{"formula": "a-Ga2O3", "case": "O atom (bonded to 3 Ga; 3.80 Å from the defect) at an O vacancy (charge +2; the missing O was bonded to 4 Ga; nearest metals Ga at 2.0 Å, Ga at 2.1 Å, Ga at 2.5 Å, Ga at 2.7 Å and Ga at 3.1 Å)", "xc": "r²SCAN", "remark": "such values missed their lab check; a learned potential made the glass", "C_Q(¹⁷O) [MHz]": 6.68, "electric field gradient asymmetry parameter": 0.44}
{"formula": "amorphous Ga-Zn oxide (Ga:Zn = 2:1)", "case": "O atom (bonded to 2 Ga and 1 Zn; 3.11 Å from the defect) at interstitial H (charge -1; as a hydroxyl; nearest metals Ga at 2.5 Å, Zn at 2.6 Å, Ga at 2.7 Å, Zn at 2.7 Å and Zn at 2.9 Å)", "xc": "LAK on r2SCAN geometries", "remark": "such values missed their lab check; a learned potential made the glass; metals trap two of the electrons; includes a lasting rearrangement of the glass", "C_Q(¹⁷O) [MHz]": 4.79}